reaction Ru(C6H6)(tmm)(g) + 2 (CH3)3CNH2(g) → Ru(s) + 8 C2H4(g) + 2 HCN(g), tmm: trimethylenemethane / ωB97M-V with measured sublimation enthalpies (remark: this method missed its lab check) / reaction enthalpy at 298 K 6.41 eV
reaction MoH2Cp2(g) + 5 HCHO(g) → Mo(s) + 5 C2H2(g) + 5 CO(g) + 6 H2(g) / ωB97M(2) with measured sublimation enthalpies (remark: the same calculation in ωB97M-V missed its lab check) / reaction enthalpy at 298 K 9.62 eV
the reaction Rh(EtCp)(CO)2(g) + 37/4 O2(g) → Rh(s) + 7 CO2(g) + 2 CO(g) + 9/2 H2O(g) / ωB97M(2) with measured sublimation enthalpies (remark: the same calculation in ωB97M-V missed its lab check) / reaction enthalpy at 298 K -38.83 eV